At the r2SCAN level, Ba4TiN4 (space group P-1) shows a bulk elastic modulus of 57 GPa.

At the r2SCAN level, defect chalcopyrite ZnIn2Te4 shows a bulk elastic modulus of 28 GPa.

At the r2SCAN level, Ru7B3 (space group P63mc) shows a bulk elastic modulus of 313 GPa.

According to r2SCAN, CoSb2O6 (space group P42/mnm, #136) has a bulk elastic modulus of 201 GPa.